Simulation summary

At the r2SCAN level, an atomically thin sheet of PtCr3Se8 (remark: doubtful: it includes the strain energy of another functional's geometry) shows a mixing energy relative to isostructural CrSe2 and PtSe2 sheets of 15.98 meV/atom.